Simulation summary

Y$_{4}$Ga$_{3}$AlN$_{8}$ [Pm] by PET-MAD-S 1.6+D3(BJ) (machine-learned potential) -> Debye characteristic temperature from elastic data 353.7 K
Bi$_{2}$SeSI$_{2}$ [Pmc2$_{1}$] by PET-MAD-S 1.6 (machine-learned potential) -> Debye characteristic temperature from elastic data 101.6 K
In$_{2}$Ga$_{2}$P$_{3}$As [Cmm2] by GGA-PBE -> Debye characteristic temperature from elastic data 324.5 K
NbVP2 [Imm2] by GGA-PBE -> Debye characteristic temperature from elastic data 583.3 K
tavorite-type FeSO$_{4}$F [C2/c] by GGA-PBEsol (remark: not the ground state) -> Debye characteristic temperature from elastic data 478.5 K
Ba$_{2}$SrZr$_{2}$SnO$_{9}$ [Cmmm] by GGA-PBE -> Debye characteristic temperature from elastic data 511.2 K
Cu$_{4}$Mn$_{2}$SnPtS$_{8}$ [Amm2] by MACE-MPA-0 (machine-learned potential) -> Debye characteristic temperature from elastic data 232.0 K
BaSrZr2O6 [Fm-3m] by GGA-PBE -> Debye characteristic temperature from elastic data 542.2 K
ZrWO$_{4}$ [Pc] by PET-OMat-S (machine-learned potential) -> Debye characteristic temperature from elastic data 506.2 K
Cd$_{3}$PbSe$_{4}$ [Pm$\bar{3}$m] by optB88-vdW -> Debye characteristic temperature from elastic data 222.8 K
Ge4Te3S [R3m] by GGA-PBEsol -> Debye characteristic temperature from elastic data 250.7 K
Si3GeSn2 [Imm2] by GGA-PBEsol -> Debye characteristic temperature from elastic data 344.6 K
ordered In$_{0.5}$Ga$_{0.5}$N [P$\bar{4}$m2] by r²SCAN -> Debye characteristic temperature from elastic data 479.1 K
ZnSiO$_{3}$ [C2/m] by MACE-MPA-0+D3(BJ) (machine-learned potential) -> Debye characteristic temperature from elastic data 505.3 K
SnGe$_{2}$Si$_{5}$C$_{4}$ [Pm] by PET-MAD-S 1.6 (machine-learned potential) -> Debye characteristic temperature from elastic data 537.7 K
BaSrLiReO$_{6}$ [F$\bar{4}$3m] by GGA-PBE -> Debye characteristic temperature from elastic data 372.7 K